Computed values

Compound & System & Method & Ionisation energy [eV] \\
\hline
MoS2 (molybdenum disulfide) & 2D sheet & DFT-PBE & 5.93 \\